Computed values

Q: What does r²SCAN give for lanthanum rhodium germanide (LaRh6Ge4) (space group #187)?
A: The interband ε2 (3 eV) is 15 and the interband ε2 (5 eV) is 9.4.

Q: What does r²SCAN give for Ba2ZnOsO6 (space group Fm-3m)?
A: The interband ε2 (3 eV) is 5.2 and the interband ε2 (5 eV) is 0.63.

Q: What does r²SCAN give for ordered VW0.5Mo2.5 (space group #139)?
A: The interband ε2 (0.5 eV) is 36, the interband ε2 (0.75 eV) is 26, the interband ε2 (1 eV) is 36, the interband ε2 (1.25 eV) is 37, the interband ε2 (1.5 eV) is 34 and the interband ε2 (2 eV) is 26.

Q: What does r2SCAN+rVV10 give for BaSrMg2Bi4 (space group I4mm)?
A: The interband ε2 (0.5 eV) is 6.0, the interband ε2 (0.75 eV) is 7.0, the interband ε2 (1 eV) is 2.4, the interband ε2 (1.25 eV) is 2.0, the interband ε2 (1.5 eV) is 2.1 and the interband ε2 (2 eV) is 3.3.

Q: What does r²SCAN give for the Ba-In-Ga-Sn compound Ba2In4GaSn3 (space group #115)?
A: The interband ε2 (3 eV) is 15 and the interband ε2 (5 eV) is 4.5.

Task: estimate the r²SCAN result for the Mo-Ni-Rh compound MoNi2Rh (space group #59).
Answer: interband ε2 (3 eV) 28 and interband ε2 (5 eV) 7.7

Task: estimate the r²SCAN result for Mg3Zn2Al (space group Fd-3m).
Answer: interband ε2 (3 eV) 8.5 and interband ε2 (5 eV) 1.6

Task: estimate the r²SCAN result for lanthanum ruthenium silicide (LaRu3Si7) (space group #167).
Answer: interband ε2 (3 eV) 18 and interband ε2 (5 eV) 18

Q: What does r²SCAN give for the Sr-La-Y-Ru compound SrLaY2Ru (space group #123)?
A: The interband ε2 (0.5 eV) is 58, the interband ε2 (0.75 eV) is 38, the interband ε2 (1 eV) is 29, the interband ε2 (1.25 eV) is 22, the interband ε2 (1.5 eV) is 19 and the interband ε2 (2 eV) is 12.

Q: What does r²SCAN give for barium calcium gold oxide (Ba2CaAuO6) (space group #225)?
A: The interband ε2 (0.5 eV) is 3.6, the interband ε2 (0.75 eV) is 2.8, the interband ε2 (1 eV) is 2.5, the interband ε2 (1.25 eV) is 0.77, the interband ε2 (1.5 eV) is 1.1 and the interband ε2 (2 eV) is 0.00.

Q: What does r2SCAN+rVV10 give for calcium tin antimonide (CaSn2Sb2) (space group #63)?
A: The interband ε2 (0.5 eV) is 104, the interband ε2 (0.75 eV) is 80, the interband ε2 (1 eV) is 59, the interband ε2 (1.25 eV) is 49, the interband ε2 (1.5 eV) is 40 and the interband ε2 (2 eV) is 32.

Q: What does r²SCAN give for V6RuGe (space group Pm-3)?
A: The interband ε2 (0.5 eV) is 118, the interband ε2 (0.75 eV) is 71, the interband ε2 (1 eV) is 64, the interband ε2 (1.25 eV) is 62, the interband ε2 (1.5 eV) is 48 and the interband ε2 (2 eV) is 29.

Q: What does r²SCAN give for the Ti-Co-Zn compound Ti2CoZn2 (space group #139)?
A: The interband ε2 (0.5 eV) is 49, the interband ε2 (0.75 eV) is 41, the interband ε2 (1 eV) is 35, the interband ε2 (1.25 eV) is 31, the interband ε2 (1.5 eV) is 25 and the interband ε2 (2 eV) is 22.

Task: estimate the r²SCAN result for La2PtCu3As4 (space group P-4m2).
Answer: interband ε2 (0.5 eV) 44, interband ε2 (0.75 eV) 28, interband ε2 (1 eV) 17, interband ε2 (1.25 eV) 15, interband ε2 (1.5 eV) 18 and interband ε2 (2 eV) 21

Q: What does r²SCAN give for the Y-Mg-Zr compound YMgZr2 (space group #99)?
A: The interband ε2 (0.5 eV) is 74, the interband ε2 (0.75 eV) is 44, the interband ε2 (1 eV) is 41, the interband ε2 (1.25 eV) is 33, the interband ε2 (1.5 eV) is 30 and the interband ε2 (2 eV) is 20.

Task: estimate the r²SCAN result for the La-Mg-Sn compound La2Mg3Sn2 (space group #12).
Answer: interband ε2 (0.5 eV) 36, interband ε2 (0.75 eV) 20, interband ε2 (1 eV) 27, interband ε2 (1.25 eV) 24, interband ε2 (1.5 eV) 24 and interband ε2 (2 eV) 22

Task: estimate the r²SCAN result for La3NiZn (space group C2/m).
Answer: interband ε2 (3 eV) 10 and interband ε2 (5 eV) 5.7

Q: What does r²SCAN give for calcium rhodium gallium germanide (Ca2Rh5Ga2Ge) (space group #127)?
A: The interband ε2 (3 eV) is 11 and the interband ε2 (5 eV) is 8.5.

Q: What does r²SCAN give for titanium vanadium boride (TiV2B) (space group #63)?
A: The interband ε2 (0.5 eV) is 68, the interband ε2 (0.75 eV) is 53, the interband ε2 (1 eV) is 39, the interband ε2 (1.25 eV) is 41, the interband ε2 (1.5 eV) is 32 and the interband ε2 (2 eV) is 26.

Task: estimate the r²SCAN result for yttrium iridium palladium boride (Y2Ir3Pd2B4) (space group #69).
Answer: interband ε2 (0.5 eV) 51, interband ε2 (0.75 eV) 38, interband ε2 (1 eV) 23, interband ε2 (1.25 eV) 18, interband ε2 (1.5 eV) 16 and interband ε2 (2 eV) 17

Q: What does r²SCAN give for Mg5Pd10Si16 (space group F-43m)?
A: The interband ε2 (3 eV) is 18 and the interband ε2 (5 eV) is 9.7.

Task: estimate the r²SCAN result for the La-Pd-Sn compound LaPdSn2 (space group #63).
Answer: interband ε2 (3 eV) 14 and interband ε2 (5 eV) 8.7

Q: What does r²SCAN give for zirconium ruthenium phosphide (ZrRu6P4) (space group #187)?
A: The interband ε2 (3 eV) is 19 and the interband ε2 (5 eV) is 13.

Q: What does r²SCAN give for BaAg3Ga2 (space group Cmcm)?
A: The interband ε2 (3 eV) is 10 and the interband ε2 (5 eV) is 4.7.

Q: What does r²SCAN give for Fe3Pt2 (space group I4/mmm)?
A: The interband ε2 (3 eV) is 16 and the interband ε2 (5 eV) is 6.9.

Task: estimate the r²SCAN result for the Sr-Ca-Ag-Al compound SrCa2Ag2Al7 (space group #166).
Answer: interband ε2 (0.5 eV) 79, interband ε2 (0.75 eV) 48, interband ε2 (1 eV) 34, interband ε2 (1.25 eV) 28, interband ε2 (1.5 eV) 23 and interband ε2 (2 eV) 20

Task: estimate the r²SCAN result for calcium platinum copper arsenide (Ca2Pt3CuAs4) (space group #115).
Answer: interband ε2 (3 eV) 8.7 and interband ε2 (5 eV) 7.2

Task: estimate the r²SCAN result for the Mg-Fe-Rh compound MgFeRh (space group #129).
Answer: interband ε2 (3 eV) 16 and interband ε2 (5 eV) 6.4

Task: estimate the r²SCAN result for TaRu3 (space group I4/mmm).
Answer: interband ε2 (3 eV) 27 and interband ε2 (5 eV) 13

Task: estimate the r²SCAN result for scandium niobium germanide (Sc2Nb3Ge3) (space group #38).
Answer: interband ε2 (3 eV) 13 and interband ε2 (5 eV) 11

Q: What does r²SCAN give for the Ba-Mg-Au compound BaMg9Au3 (space group #12)?
A: The interband ε2 (0.5 eV) is 131, the interband ε2 (0.75 eV) is 73, the interband ε2 (1 eV) is 46, the interband ε2 (1.25 eV) is 32, the interband ε2 (1.5 eV) is 24 and the interband ε2 (2 eV) is 15.

Q: What does r2SCAN+U give for Mn2Cm2O7 (space group #227)?
A: The interband ε2 (3 eV) is 3.5 and the interband ε2 (5 eV) is 5.3.